Calculated properties

Ba2SrAlN3 (space group P21/m), no spin
functional: r²SCAN
cell volume per atom: 21.7 Å³/atom

Mn<sub>5</sub>Si<sub>3</sub>C (space group P6<sub>3</sub>/mcm)
functional: r²SCAN
cell volume per atom: 11.3 Å³/atom